Calculated properties

1. gold gallium selenide (AuGaSe2) (space group Cc, no. 9), neutral selenium vacancy (site 2 of 2), periodic cell with 32 atoms: PBEsol mean outward shift of the defect site's first shell of neighbours -0.606 Å, largest shift of a host atom 1.284 Å
2. silver zinc indium selenide (AgZnInSe3) (space group Cm, no. 8): PBEsol (remark: without LO-TO splitting) highest zone-center phonon frequency 227 cm⁻¹
3. magnesium nickel oxide (MgNiO3) (space group R-3, no. 148), neutral nickel vacancy, periodic cell with 40 atoms: PBEsol net spin moment of the cell 4 μB, largest spin moment on one atom 0.459 μB
4. V2CoPd (space group P4/mmm), (110) surface, 5.5 Å film: HSE06 density of states within about 0.2 eV of the Fermi level 0.643 states/eV per atom
5. Cs4HCl2Br (space group P2/m, no. 10), neutral cesium vacancy (next to 1 Br, 3 Cl and 2 H), 32-atom host supercell, chemical potentials taken from the elemental phases: HSE06 (remark: doubtful: it includes the strain energy of another functional's geometry) formation energy 3.47 eV
6. zinc tantalum oxide (ZnTa2O6) (space group C2/m, no. 12): LDA (remark: doubtful) hole mass (harmonic mean over directions) 1.881 m_e
7. ordered MoS1.5Te0.5 (space group C2/m, no. 12), sheet, thickness of 3 layers: HSE12s (remark: doubtful) ionization potential 4.80 eV
8. intermetallic Ti3Ir2Pd (space group P4/mmm, no. 123): SCAN density of states within about 0.4 eV of the Fermi level 0.974 states/eV per atom